We ran HSE06 hybrid DFT on B6P(0001) (space group R-3m) (7.9 Å film) and found that its theoretical band gap is 2.24 eV. As measured, bulk B6P (rhombohedral, R-3m) has a band gap of 3.4 eV (298 K, indirect).
When Ag2LiCl2Br(11-20) (space group P3m1) (5.8 Å film) is calculated with LAK, the theoretical band gap is 2.64 eV.
When TlGeF3 (space group P21/m) is calculated with DFT-LDA, the theoretical band gap is 3.12 eV.
When a sheet of Sb2Se2S is calculated with GGA-PBE, the theoretical band gap is 1.08 eV.